orthorhombic intermetallic RuNi5 (No. 38) by PBEsol+DMFT → largest persistent d-electron local moment in the paramagnet 0.371 μ_B, maximum instantaneous local moment of a d shell 1.575 μ_B, quasiparticle mass enhancement 1/Z 1.966
tetragonal intermetallic Ba4Ga(001) (No. 87), 12.5 Å film by PET-MAD-S 1.6 (machine-learned potential) → surface energy σ 0.5 J/m²
tetragonal ZnAgPS4 (No. 82), Si-for-P substitution, 1 in 5 by HSE06 hybrid DFT → computed largest E_g near the Fermi energy 3.579 eV, computed energy gap between occupied and unoccupied states 0.000 eV; vs observed: undoped ZnAgPS4 (phase not stated): band gap 2.76 eV
tetragonal intermetallic ScHfSn(100) (No. 129), 12.5 Å film by GGA-PBEsol → computed band gap E_g 0.0 eV
orthorhombic Cs2Te3 (cesium telluride) (No. 71), neutral Te vacancy (4-fold site), 35-atom cell, Cs-rich by GGA-PBEsol → E_f 0.4 eV
trigonal Zr3SeTe5 (No. 156), neutral H interstitial, 36-atom cell by rVV10 → largest atomic shift in the host crystal 0.226 Å
Sn3S4Se2 (R3), sheet, 2 layers by MS-PBEl (remark: doubtful) → valence band maximum below the vacuum level 6.2 eV
monoclinic Re2TiS3Se3 (No. 8) by r2SCAN+rVV10 (remark: doubtful: the gap is so narrow that the bands may be inverted) → hole effective mass (harmonic mean over directions) 1.553 m0